{"formula": "a-SiO2 (4.1 OH/nm²)", "case": "etch step (*O)3SiF + Cl2(g) → (*O)2SiClF + *OCl (Cl2 breaking the Si-O back bond), at the Si that starts bonded to F at 1.59, O at 1.60, O at 1.63 and O at 1.63 Å, whose 1.63 Å bond breaks, 1.45 nm² cell", "xc": "rev-vdW-DF2//r2SCAN+rVV10", "remark": "r2SCAN+rVV10 missed its lab check on barriers; a lower path may exist; a spin crossing wasn't calculated; its electronic state is in doubt; one patch of a glass that a learned potential made; one site of one small amorphous model; the reference surface relaxed to a lower form; the surface is metastable, as it has a lower form", "activation energy from the adsorbed state [eV]": 2.99, "saddle-point energy relative to the separated-reactant asymptote [eV]": 2.56, "reverse activation barrier [eV]": 2.12, "overall energy barrier (largest rise from any state to a later one) [eV]": 2.99}
{"formula": "Ge(001)-(2×1):H", "case": "reaction Si3H8(g) + H* → Si2H5* + SiH4(g) (exchange with a surface group; the molecule's Si atom gives one of its own H atoms to the leaving group, and takes the surface's) at a surface Ge atom, 2.56 nm² cell", "xc": "ωB97M-V//r2SCAN+rVV10", "remark": "not checked against measurements", "activation energy from the adsorbed state [eV]": 1.94, "ΔE_TS with reactants at infinite separation as reference [eV]": 1.32, "E_a,rev (from adsorbed products) [eV]": 2.18, "overall barrier height, largest energy difference between any state and a later, higher one, counting desorption [eV]": 1.94}
{"formula": "Cl-covered Si(111)", "case": "reaction SiH4(g) + Cl* → SiH3* + HCl(g) (exchange with a surface group; the two bonds swap partners) at a surface Si atom, 1.15 nm² cell", "xc": "HSE06-D3(BJ)//r2SCAN+rVV10", "remark": "not checked against measurements; a lower path may exist", "activation energy from the adsorbed state [eV]": 4.05, "saddle-point energy relative to the reactant asymptote [eV]": 3.87, "activation barrier for the reverse reaction, starting from the adsorbed products [eV]": 3.57, "largest energy rise from any state to any later state along the reaction coordinate, including product desorption [eV]": 4.05}